- RuRh2 (I4/mmm, #139), (001)-oriented surface, slab thickness = 22.7 Å: HISS (remark: doubtful: it includes the strain energy of another functional's geometry) surface energy 2.65 J/m2
- HgPF6Br (P1, #1): GLLB-SC (remark: doubtful) hole mass (harmonic mean over directions) 6.131 m_e
- La2PdAl6 (P-3m1): hybrid DFT (HSE06) calculated band gap 0.00 eV
- NbV2W3Mo6 (Cmmm, #65): DFT (PBEsol) bulk modulus 267 GPa
- Nb4V2Mo3 (P-3m1, #164): PET-OMAD-S (machine-learned potential) volume 15.7 Å³/atom
- GdPd2Ge2 (Fmmm): hybrid DFT (HSE06) net moment 1.44 μB/atom
- Cs5AgO2Te (P4/mmm): DFT (r2SCAN) volume 39.5 Å³/atom
- ZrNiB4 (Cmmm): DFT (PBEsol) bulk modulus 255 GPa